Computed values

At the r2SCAN level, a (10$\bar{1}$4) slab of MnCo$_3$Ge$_2$ (space group P$\bar{3}$m1, trigonal) shows a work function φ of 4.63 eV.
At the r2SCAN+rVV10 level, the (010) surface of Ag2SbSe3 (space group Pnma) shows a work function φ of 4.94 eV.
According to r2SCAN, a (331) slab of HfZr$_4$O (space group C2/c, monoclinic) has a work function φ of 3.10 eV.
According to r2SCAN, a (001) slab of LiNi$_4$O$_5$ (space group I4/m, tetragonal) has a work function φ of 4.54 eV.
At the r2SCAN+rVV10 level, a (01$\bar{1}$3) slab of tin ditelluride (space group P$\bar{3}$m1, trigonal) shows a work function φ of 5.04 eV.
At the PBEsol level, a (10$\bar{1}$0) slab of Sc$_3$IrAl$_3$Si$_2$ (space group P$\bar{6}$2m, hexagonal) shows a work function φ of 3.47 eV.
At the r2SCAN+rVV10 level, a (201) slab of In$_2$Sn (space group C2/m, monoclinic) shows a work function φ of 4.16 eV.
At the r2SCAN level, a (331) slab of Heusler Pd$_2$MnGe shows a work function φ of 4.70 eV.
According to PBEsol, the (100) surface of Cu3TiTe4 (space group P-43m) has a work function φ of 4.78 eV.
According to r2SCAN, the (111) surface of Ba2PdGa7 (space group P-4m2) has a work function φ of 3.40 eV.
According to r2SCAN, the (001) surface of Sc3RuSi3 (space group Pnma) has a work function φ of 3.54 eV.
At the r2SCAN level, the (411) surface of MnGa4 (space group Im-3m) shows a work function φ of 4.18 eV.